Simulation summary

When Ni2Pd2SnSi [P4mm] is calculated with DFT (r2SCAN), the L* (CIELAB colour) is 78, the CIE a* is -1, the b* is 5 and the chroma C* is 5.

When Zr2IrGe2 [P4/mbm] is calculated with DFT (r2SCAN), the L* (CIELAB colour) is 75, the CIE a* is -1, the b* is 2 and the chroma C* is 2.

We ran DFT (r2SCAN) on Ca4Ag3Si [R-3m] and found that its L* (CIELAB colour) is 80, its CIE a* is 6, its b* is 18 and its chroma C* is 19.

When CaIrGaSn [Amm2] is calculated with DFT (r2SCAN), the L* (CIELAB colour) is 74, the CIE a* is 5, the b* is 6 and the chroma C* is 8.

We ran DFT (r2SCAN) on CaIr2Al3 [Cmcm] and found that its L* (CIELAB colour) is 76, its CIE a* is 6, its b* is 11 and its chroma C* is 12.

We ran DFT (r2SCAN) on Ho5S7 [C2/m] and found that its L* (CIELAB colour) is 46, its CIE a* is 1, its b* is -9 and its chroma C* is 9.

When Sr2Pt5Zn5 [Pmmm] is calculated with DFT (r2SCAN), the L* (CIELAB colour) is 81, the CIE a* is 0.00, the b* is 8 and the chroma C* is 8.

We ran DFT (r2SCAN) on Na3Pt4Ge4 [I-43m] and found that its L* (CIELAB colour) is 72, its CIE a* is -2, its b* is -3 and its chroma C* is 3.

When LiCeCu2P2 [P-3m1] is calculated with DFT (r2SCAN), the L* (CIELAB colour) is 73, the CIE a* is 0.00, the b* is 6 and the chroma C* is 6.

When Au2P2Se6 [C2/m] is calculated with r²SCAN+rVV10, the L* (CIELAB colour) is 60, the CIE a* is -4, the b* is 2 and the chroma C* is 5.

When La4AgSiN [Cmcm] is calculated with DFT (r2SCAN), the L* (CIELAB colour) is 73, the CIE a* is 2, the b* is 2 and the chroma C* is 2.

When Ta5N6 [P63/mcm] is calculated with DFT (r2SCAN), the L* (CIELAB colour) is 74, the CIE a* is 2, the b* is 1 and the chroma C* is 2.

We ran DFT (r2SCAN) on BaScMg4 [F-43m] and found that its L* (CIELAB colour) is 77, its CIE a* is -6, its b* is -8 and its chroma C* is 10.

We ran DFT (r2SCAN) on Mg2Ag8Zn [Imm2] and found that its L* (CIELAB colour) is 95, its CIE a* is -3, its b* is 8 and its chroma C* is 8.

We ran DFT (r2SCAN) on Zr4GeSi3 [Pm] and found that its L* (CIELAB colour) is 74, its CIE a* is 3, its b* is 4 and its chroma C* is 5.

When Rh3CuIn4 [I4/mmm] is calculated with DFT (r2SCAN), the L* (CIELAB colour) is 71, the CIE a* is 5, the b* is 3 and the chroma C* is 6.

When ScZr2Al6 [P6/mmm] is calculated with DFT (r2SCAN), the L* (CIELAB colour) is 74, the CIE a* is 3, the b* is -1 and the chroma C* is 3.

When ScAu2Zn3 [P6/mmm] is calculated with DFT (r2SCAN), the L* (CIELAB colour) is 75, the CIE a* is 1, the b* is 0.00 and the chroma C* is 1.

When Ti10Ge6C [P-31m] is calculated with DFT (r2SCAN), the L* (CIELAB colour) is 75, the CIE a* is 0.00, the b* is 2 and the chroma C* is 2.

When MgAu4 [I4/m] is calculated with DFT (r2SCAN), the L* (CIELAB colour) is 86, the CIE a* is 5, the b* is 13 and the chroma C* is 14.

We ran DFT (r2SCAN) on Rh2Pd [P-3m1] and found that its L* (CIELAB colour) is 92, its CIE a* is 0.00, its b* is 4 and its chroma C* is 4.

When Zr (zirconium) [P63/mmc] is calculated with DFT (r2SCAN), the L* (CIELAB colour) is 79, the CIE a* is 1, the b* is 0.00 and the chroma C* is 1.

When Ca2Rh5InB2 [P4/mbm] is calculated with DFT (r2SCAN), the L* (CIELAB colour) is 74, the CIE a* is 3, the b* is 5 and the chroma C* is 5.

When MgTiRh2 [P4/mmm] is calculated with DFT (r2SCAN), the L* (CIELAB colour) is 75, the CIE a* is 2, the b* is 1 and the chroma C* is 2.